V_O near the a-ZrO₂/a-Al₂O₃ interface, 0.1 Å into the amorphous Al2O3 from interface 1, at a site bonded to 2 Al + 1 Zr
functional: HSE
remark: one site in one model; one charge is only metastable; the glass itself may hold the carrier; this method missed its lab check
Fermi level above the amorphous ZrO₂ VBM at which charge states -1 and -2 have equal formation energy: 5.20 eV
EC − Et (-1/-2, a-ZrO₂): -0.14 eV
Fermi level above the amorphous Al₂O₃ VBM at which charge states -1 and -2 have equal formation energy: 5.25 eV
EC − Et (-1/-2, a-Al₂O₃): 0.19 eV